Computed values

rhombohedral YZrNbB$_6$ (R3m) by r²SCAN → intrinsic resistivity at 300 K 9.4 μΩ-cm
hexagonal LaTa$_3$O$_6$ (P6$_3$22) by r²SCAN → bulk modulus B$_0$ 173 GPa
rhombohedral IrAlSi$_6$ (R$\bar{3}$) by r²SCAN → rigidity modulus 47 GPa, E-modulus 124 GPa
monoclinic IrTe$_3$ (102) surface (P2$_1$/c) by r²SCAN+rVV10 → E$_{surf}$ 0.61 J m-2
C14 Laves phase ScTc$_2$ (P6$_3$/mmc) by r²SCAN → rigidity modulus 34 GPa, E-modulus 95 GPa
monoclinic AuSbTe (C2/c), temperature: 600, bands: hse06 by Boltzmann transport with scattering in proportion to the density of states (r²SCAN's bands fitted to HSE06's, with spin-orbit coupling) → thermoelectric power of the undoped compound at 600 K, with relaxation time inversely proportional to the density of states -271 μV K⁻¹
monoclinic Bi$_5$Ir$_2$O$_{12}$ (C2/m) by r²SCAN → maximum atomic magnetic moment μ$_{max}$ 0.25 μB, magnetisation μ$_{0M}$ 0.00 T, modulus of the electron spin polarization P(E$_F$) 0.00 %, energetic preference for ferromagnetism over the lowest-lying alternative ordering -6 meV per magnetic atom
cubic MgHf$_2$Os (Fm$\bar{3}$m) by r²SCAN, intrinsic part, bands filled at 300 K → SHC for spin along the spin-current direction (r2SCAN) 0 ħ/e S/cm, spin Hall conductivity (r2SCAN) -184 ħ/e S/cm
CuBe2BS4 (Pmn21) by r²SCAN → computed minimum vertical gap between the valence and conduction bands 2.90 eV
trigonal FeCu$_3$Al$_6$ (P$\bar{3}$m1) by r²SCAN → total magnetic moment per atom 0.09 μB/atom
Tl2SeS (Fmmm), temperature: 600, bands: hse06, carriers: holes, doping: 19 by phonons at Γ and the response to a field (r²SCAN+rVV10) → static dielectric constant used in AMSET 34.2, polar phonon effective energy ħω_eff 14 meV
BaPt3Zn2 (Cmcm) by optB86b-vdW → total magnetic moment per atom 0.00 μB/atom
trigonal SnSi$_5$ (P$\bar{3}$m1) by r²SCAN → bulk modulus B$_0$ 82 GPa
hexagonal Ta$_3$NbN$_6$ (P6$_3$/mcm) by r²SCAN+rVV10 → optical transmission window width above the lowest-energy plasmon 0.00 eV, width of the spectral range with hyperbolic behavior 0.00 eV, chroma √(a*² + b*²) 12, L* value 61, a* (redness/greenness) 11, b* -5
trigonal Tl$_3$InSb$_2$Te$_2$Se$_4$ (P3m1) by r²SCAN → bulk modulus B$_0$ 39 GPa
KN3H (P1) by HSE06 → total magnetic moment per atom 0.00 μB/atom